Calculated properties

| crystal | space group | theory | result |
|---|---|---|---|
| CeNaCsBr6 | P-31c | r2SCAN+rVV10 | field gradient Vzz (Cs) -2.28 ×10²¹ V/m²; field gradient's asymmetry (Cs) 0.00; quadrupole coupling size (Cs) 0.189 MHz; highest NQR line (Cs) 0.041 MHz; field gradient Vzz (Na) 0.021 ×10²¹ V/m²; field gradient's asymmetry (Na) 0.00 |
| Al2ZnY3 | P4/mmm | r2SCAN | field gradient Vzz (Zn) 1.77 ×10²¹ V/m²; field gradient's asymmetry (Zn) 0.00; quadrupole coupling size (Zn) 5.22 MHz; highest NQR line (Zn) 1.57 MHz; field gradient Vzz (Al) -0.89 ×10²¹ V/m²; field gradient's asymmetry (Al) 0.00 |
| MgLiK2Cl5 | Cmc2_1 | r2SCAN+rVV10 | field gradient Vzz (Li) 0.124 ×10²¹ V/m²; field gradient's asymmetry (Li) 0.74; quadrupole coupling size (Li) 0.120 MHz; highest NQR line (Li) 0.065 MHz; field gradient Vzz (Mg) -1.20 ×10²¹ V/m²; field gradient's asymmetry (Mg) 0.56 |
| Li4Ni3FeP4O16 | Pm | r2SCAN+U | field gradient Vzz (Fe) 17.5 ×10²¹ V/m²; field gradient's asymmetry (Fe) 0.39 |